{"formula": "Ru (ruthenium)", "case": "Cu-vacancy complex, at the lowest point of the migration energy curve", "xc": "RPBE", "remark": "the same calculation in PBEsol missed its lab check", "relaxation volume [Å3]": -4.7}
{"formula": "reaction Ti(CH3CH(CH2)CH3)I3* → Ti(CH3C(CH2)CH3)I3* + H* on Al-terminated γ-TiAl(110)", "xc": "optB88-vdW//rev-vdW-DF2", "remark": "the same calculation in rev-vdW-DF2 missed its lab check; further bonds break past the saddle", "forward activation barrier from the adsorbed reactant [eV]": 1.13}
{"formula": "amorphous InGaZnO4 generated with a cooling rate of 270 K/ps", "case": "Ga atom (bonded to 4 O; to 5 O without the defect; 2.32 Å from the defect) at an O vacancy (charge +2; the missing O was bonded to 3 In and 1 Ga; nearest metals In at 2.2 Å, In at 2.3 Å, Ga at 2.3 Å, In at 2.7 Å and In at 3.4 Å)", "xc": "r²SCAN", "remark": "such values missed their lab check; a learned potential made the glass; the structure isn't a minimum in HSE06", "⁷¹Ga quadrupolar coupling constant C_Q [MHz]": 23.1, "asymmetry parameter of the nuclear quadrupole interaction": 0.28}
{"formula": "clean TiN(100)", "case": "MoCl5 adsorbed on a full inhibitor layer of pyridine (bound by pyridine → C5H4N* + ½ H2; 4.5 per nm²), less one molecule per cell,, slab cell with a surface area of 1.78 nm²", "xc": "rev-vdW-DF2//r2SCAN+rVV10", "remark": "not checked against measurements", "energy change on adsorption of the intact molecule (negative if bound) [eV]": -2.45}
{"formula": "CF on α-quartz SiO2(0001) with 9.7 geminal silanols per nm²", "case": "molecular adsorbate, areal density 0.70 nm⁻²", "xc": "r2SCAN+rVV10", "remark": "at best metastable, as a reacted form is lower in r2SCAN+rVV10", "shortest interfacial C-O bond, adsorbate C to substrate O [Å]": 1.61, "largest change in C-F bond length on adsorption [Å]": 0.056}
{"formula": "SiH3(NEt2) adsorbed on bare cubic TaN(100), distorted", "case": "coverage 0.65 per nm², intact", "xc": "vdW-DF2", "remark": "the same calculation in r2SCAN+rVV10 missed its lab check; the clean slab has a lower form in this method; the thin slab distorts; the surface is metastable, as it has a lower form; at best metastable, as a reacted form is lower in r2SCAN+rVV10", "adsorption energy, negative when adsorption is favourable [eV]": -1.11}
{"formula": "fluorinated monoclinic HfO2(-111), with 18.3 F per nm²", "case": "one impact of a neutral 25 eV H atom, incident along the normal, aimed at a point 0.1 Å from the highest Hf atom, on a line that passes 0.54 Å from F 1.8 Å above the top and 0.10 Å from Hf at the top, slab at 0 K, at the moment of the greatest force on the projectile", "xc": "RPBE on r2SCAN geometries", "remark": "not checked against measurements; one trajectory, not a mean", "E_pot − E_pot(slab at rest, projectile at ∞) [eV]": 11.94}
{"formula": "β-silicon nitride", "case": "Mg substituting for Si next to C substituting for Si, charge -2, atom: Mg with 4 N at 1.94 to 2.02 Å, part of the defect", "xc": "r2SCAN ΔSCF", "remark": "such values missed their lab check, which had only other elements; the frozen core may make Mg's shifts 10 to 20% too large", "ΔEB(Mg 2p) relative to Mg_Si (q = -2) [eV]": 0.58, "initial-state contribution to the Mg 2p core-level shift relative to substitutional Mg on the Si site in charge state -2 [eV]": 0.54, "final-state contribution to the Mg 2p core-level shift relative to Mg on the Si site in charge state -2 [eV]": 0.04}
{"formula": "H-covered Si(001)-2×1", "case": "band of the antisymmetric B-H stretch of BH2 bonded to Ge and Si (one mode per cell) at the reacting site after the step BH3(g) + H* → BH2* + H2(g) (at a surface Ge atom next to Si), 2.4 nm² cell", "xc": "PBEsol", "remark": "not checked against measurements; the product may have lower forms", "integrated IR absorption intensity per cell, polarised along the surface normal [km/mol]": 3.9}
{"formula": "bare Cu(111)", "case": "C atom (bonded to 3 H and Ga) of intact adsorbed GaMe, coverage 1.14 per nm²", "xc": "r2SCAN ΔSCF on r2SCAN+rVV10 geometries", "remark": "not checked against measurements; the hole is probably overscreened in this small cell", "core-level C 1s binding-energy shift (relative to C bonded to 3 H and Ga in gaseous GaMe, after adding the adsorbate-free surface's work function) [eV]": -0.60, "final-state (screening) part of the C 1s shift (relative to C bonded to 3 H and Ga in gaseous GaMe, after adding the adsorbate-free surface's work function) [eV]": -2.09}
{"formula": "CO⁺ formation from gas-phase COBr (e⁻ + COBr → CO⁺ + Br + 2e⁻)", "xc": "r2SCAN-D4//ωB97X-D3(BJ)", "remark": "not checked against measurements", "0 K thermochemical threshold energy [eV]": 14.17}
{"formula": "clean RuAl(110)", "case": "C atom (bonded to 3 H and In, and to Ru of the surface; one of 2 alike) of intact adsorbed InMe3, 1.00 nm⁻² coverage", "xc": "r2SCAN ΔSCF on r2SCAN+rVV10 geometries", "remark": "its lab check passed, but had no case like this; at best metastable, as a reacted form is lower", "C 1s BE (vs. EF, one-point calibration to experiment) [eV]": 283.30}
{"formula": "Ta/W(110), single adatom at a close-packed step", "xc": "r2SCAN+rVV10", "remark": "the slab's magnetism may be an artefact", "minimum W distance at the step's foot [Å]": 2.51, "Bader net atomic charge at the bottom of the step [e]": 0.38, "absolute value of the Hirshfeld magnetic moment at the step's foot [Bohr magnetons]": 0.00}
{"formula": "MeCHO adsorbed on Mo(110), with half a layer of O in threefold hollows (2×1)", "case": "coverage 0.89 per nm², intact", "xc": "vdW-DF2", "shortest interfacial O-Mo bond, adsorbate O to substrate Mo [Å]": 2.14}
{"formula": "Ru(EtCp)2 adsorbed on bare α-Al2O3(0001)", "case": "molecular adsorbate, areal density 0.73 nm⁻²", "xc": "r2SCAN+rVV10", "remark": "not checked against measurements", "adsorption energy, negative when adsorption is favourable [eV]": -1.76}
{"formula": "Si0.5Ge0.5(100)-2×1 with one H saturating the dangling bond of each dimer atom", "case": "etch step (*Ge)(*GeH)(*Si)Si(OH) + H2O(g) → (*GeH)(*Si)Si(OH)2 + *GeH (H2O breaking the Si-Ge back bond), initial coordination shell of Si: O at 1.66 Å, Si at 2.36 Å, two Ge at 2.40 and 2.47 Å, rupture of the 2.40 Å bond, supercell area 1.22 nm²", "xc": "transition-state theory on HSE06-D3(BJ)//r2SCAN+rVV10", "remark": "r2SCAN+rVV10 missed its lab check on barriers; one random arrangement of the alloy", "log10 of the reaction rate per free site in s⁻¹ from the gas phase at 1 Torr and 25 °C": -16.4, "log10 of the reaction rate per free site in s⁻¹ from the gas phase at 1 Torr and 250 °C": -8.7, "log10 of the reaction rate per free site in s⁻¹ from the gas phase at 1 Torr and 600 °C": -4.5, "log10 of the rate constant in s⁻¹ for reaction from the adsorbed state at 25 °C": -14.2, "log10 of the rate constant in s⁻¹ for reaction from the adsorbed state at 250 °C": -3.4, "log10 of the rate constant in s⁻¹ for reaction from the adsorbed state at 600 °C": 2.3}
{"formula": "HCO on tetragonal WSi2(112) with Si termination", "xc": "r2SCAN+rVV10//rev-vdW-DF2", "remark": "the same calculation in rev-vdW-DF2 missed its lab check", "formation energy (gas-phase references: CH4, H2O, H2) [eV]": 1.36}
{"formula": "MgCp2 adsorbed on bare NiSi(010), in the setting Pnma, whose b is the shortest axis", "case": "coverage 0.89 per nm², reacted: split into MgC5H5 (on Ni) and C5H5 (on Ni and Si), 5 Mg-C bonds opened", "xc": "vdW-DF2", "remark": "not checked against measurements; the thin slab distorts; the surface is metastable, as it has a lower form; other products may be lower", "energy of reactive adsorption from the gas phase, negative for exothermic adsorption [eV]": -1.09}
{"formula": "S⁺ formation from BS⁺ by B loss in the gas phase", "xc": "ωB97M-V//ωB97X-D3(BJ)", "remark": "not checked against measurements", "ΔE of dissociation at 0 K [eV]": 5.07}
{"formula": "fully strained (unrelaxed in-plane) epitaxial W layer on Au(111)", "case": "3 ML coverage", "xc": "r2SCAN+rVV10", "vacuum level relative to the Fermi level [eV]": 4.77, "shortest adlayer–Au(substrate) interatomic distance, first adlayer [Å]": 2.82, "average Bader charge of the first-layer atoms [e]": 0.31, "surface-layer spin moment per atom, magnitude, from Hirshfeld analysis [Bohr magnetons]": 0.00, "d-band center of the top layer relative to the Fermi level [eV]": 0.09}
{"formula": "antiparallel bilayer of PtSe2 on SnS2 with its upper layer shifted 1/6 of the cell's long diagonal from AbC CbA stacking", "case": "sites lettered from the bottom, anions in capitals, strained to a common lattice, AbC AcB is at 1/3", "xc": "r2SCAN+rVV10", "remark": "not checked against measurements", "relative stacking energy (AbC AcB set to zero) [meV per unit cell]": 52.88, "perpendicular distance between facing atomic planes of neighbouring layers [Å]": 3.493, "potential step (top vacuum minus bottom vacuum) [mV]": -28.8}
{"formula": "rutile TiO2 with 2 Al for Ti and 1 O vacancy in 16 formula units", "case": "lowest arrangement found, (100) film at +2% biaxial strain, space group P1, the ideal rutile cell's axes, single domain at 0 K and fixed strain", "xc": "r2SCAN+rVV10 with PBEsol's Born charges and ε∞", "remark": "this method missed its lab check; the rutile cell can't hold a distortion that may lower it; the cell is polar, so this may be a frozen ferroelectric's response; r2SCAN+rVV10 missed a lab check of how strain shifts anatase's soft mode; undoped rutile TiO2 comes out much too soft", "P_ind normal to the film (E = 1 MV/cm, softer sense) [μC cm⁻²]": 7.23, "energy-storage density W at 1 MV/cm normal to the film in the softer sense [J/cm³]": 3.64}
{"formula": "the gas-phase reaction Ta(NtBu)(NEt2)3 + H2 → Ta(NtBu)H(NEt2)2 + HNEt2", "xc": "transition-state theory on ωB97M-V//PBE0-D3(BJ)", "remark": "not checked against measurements", "decadic logarithm of the rate per molecule (s⁻¹) at T = 200 °C with 100 Pa of the co-reactant": -9.0, "decadic logarithm of the rate per molecule (s⁻¹) at T = 300 °C with 100 Pa of the co-reactant": -6.8, "decadic logarithm of the rate per molecule (s⁻¹) at T = 400 °C with 100 Pa of the co-reactant": -5.3}
{"formula": "C (interstitial) at a grain boundary in NiAl (CsCl prototype, asymmetric Σ75, (3 -4 0)/(2 -11 10), 52.2°)", "case": "MLIP stability rank 77/108 (rank 1 most stable), solute coverage 0.81 atoms/nm²", "xc": "PBEsol", "remark": "not checked against measurements; may depend on the cell's size", "segregation energy relative to the most stable site in bulk NiAl (negative if bound) [eV]": -0.36}